Al<sub>2</sub>AsN (010) (space group Cm), 8.9-Å-thick slab by LDA (remark: doubtful: it includes the strain energy of another functional's geometry) => surface energy 0.59 J/m2
half-Heusler hafnium nickel tin (110) (space group F-43m), 10.8-Å-thick slab by LAK (remark: doubtful: it includes the strain energy of another functional's geometry) => surface energy 1.89 J/m2
bismuth selenoiodide (BiSeI) (space group Pnma), (010) facet, 4.2-Å-thick slab by r2SCAN => surface energy 0.19 J/m2
RhCo (11-20) (space group P-6m2), 6.6-Å-thick slab by PET-OMat-S (machine-learned potential) => surface energy 2.36 J/m2
Ga<sub>3</sub>Al<sub>2</sub>PSb<sub>4</sub> (100) (space group Imm2), 6.4-Å-thick slab by SevenNet-l3i5 (machine-learned potential) => surface energy 0.48 J/m2
W<sub>2</sub>MoSi<sub>6</sub> (001) (space group C222), 13.2-Å-thick slab by revPBE (remark: doubtful: it includes the strain energy of another functional's geometry) => surface energy 1.87 J/m2
orthorhombic nickel monosilicide (100) (space group Pnma), 7.7-Å-thick slab by MACE-MPA-0 (machine-learned potential) => surface energy 2.03 J/m2
Na<sub>2</sub>CoRuO<sub>4</sub> (010) (space group C2/m), 4.5-Å-thick slab by PET-OMat-S (machine-learned potential) => surface energy 1.05 J/m2
2H-copper indium oxide (11-20) (space group P6<sub>3</sub>/mmc), 6.7-Å-thick slab by r2SCAN+rVV10 => surface energy 1.20 J/m2
PdAu<sub>2</sub> (001) (space group Cmcm), 10.3-Å-thick slab by LDA (remark: doubtful: it includes the strain energy of another functional's geometry) => surface energy 1.87 J/m2
Cu<sub>2</sub>CdTiS<sub>4</sub> (100) (space group I-42m), 5.4-Å-thick slab by PBE (remark: doubtful: it includes the strain energy of another functional's geometry) => surface energy 0.72 J/m2
AuCuSn<sub>2</sub> (10-10) (space group P-3m1), 14.7-Å-thick slab by PET-OMat-S (machine-learned potential) => surface energy 0.61 J/m2